a-InGaZnO (In:Ga:Zn = 1:1:2), O atom (bonded to 2 In and 1 Zn; 2.78 Å from the defect) at interstitial H (charge -1; as H on metal; nearest metals In at 1.8 Å, In at 1.9 Å, Zn at 2.2 Å, Zn at 2.9 Å and Zn at 3.2 Å) by LAK on r2SCAN geometries (remark: such values missed their lab check; a learned potential made the glass; usually not the lowest form at this charge; includes a lasting rearrangement of the glass) -> ¹⁷O quadrupolar coupling constant C_Q 4.27 MHz
InGaZnO4 (amorphous, quench rate = 270 K/ps), O atom (bonded to 1 In and 2 Zn; to 1 In and 3 Zn without the defect; 3.53 Å from the defect) at interstitial H (charge +1; as a hydroxyl; nearest metals Zn at 2.6 Å, Ga at 2.7 Å, In at 2.7 Å, Zn at 2.7 Å and Zn at 2.8 Å) by LAK on r2SCAN geometries (remark: such values missed their lab check; a learned potential made the glass) -> ¹⁷O quadrupolar coupling constant C_Q 3.96 MHz
a-InGaZnO (In:Ga:Zn = 4:2:3), O atom (bonded to 2 In and 1 Ga at 1.79 to 2.17 Å), pristine, quenched model 5 by r2SCAN with semicore states (remark: such values missed their lab check; a learned potential made the glass) -> ¹⁷O quadrupolar coupling constant C_Q 5.50 MHz
amorphous In-Ga-Zn oxide (In:Ga:Zn = 5:1:3), O atom (bonded to 2 In and 2 Zn at 1.95 to 2.20 Å), defect-free, quenched sample 4 by DFT-r2SCAN (remark: such values missed their lab check; a learned potential made the glass) -> ¹⁷O quadrupolar coupling constant C_Q -1.80 MHz, EFG tensor asymmetry 0.87
amorphous In-Ga-O with In:Ga = 1:5, O atom (bonded to 3 Ga at 1.81 to 2.07 Å), pristine, quenched model 1 by DFT-r2SCAN (remark: such values missed their lab check; a learned potential made the glass) -> ¹⁷O quadrupolar coupling constant C_Q 6.26 MHz, EFG tensor asymmetry 0.10
a-InGaZnO (In:Ga:Zn = 1:1:4), O atom (bonded to 2 Ga and 1 Zn at 1.86 to 2.06 Å), pristine, quenched model 3 by LAK on r2SCAN geometries (remark: such values missed their lab check; a learned potential made the glass) -> ¹⁷O quadrupolar coupling constant C_Q 3.88 MHz
a-InGaZnO (In:Ga:Zn = 3:2:1), O atom (bonded to 2 Ga and 2 Zn; 3.95 Å from the defect) at an O vacancy (charge 0; the missing O was bonded to 2 In and 2 Ga; nearest metals In at 1.9 Å, Ga at 2.2 Å, In at 2.3 Å, Ga at 2.4 Å and In at 2.9 Å) by DFT-r2SCAN (remark: such values missed their lab check; a learned potential made the glass) -> ¹⁷O quadrupolar coupling constant C_Q 2.12 MHz, EFG tensor asymmetry 0.27
a-InGaZnO (In:Ga:Zn = 2:1:3), O atom (bonded to 2 In and 2 Zn; 2.95 Å from the defect) at an O vacancy holding one H (charge -1; as H on metal; the missing O was bonded to 2 In and 1 Zn; nearest metals Zn at 1.8 Å, In at 2.1 Å, In at 2.3 Å, In at 3.3 Å and In at 3.4 Å) by DFT-r2SCAN (remark: such values missed their lab check; a learned potential made the glass; metals trap two of the electrons, and in HSE06 such forms are almost never as stable as charge +1; includes a lasting rearrangement of the glass) -> ¹⁷O quadrupolar coupling constant C_Q -1.95 MHz, EFG tensor asymmetry 0.68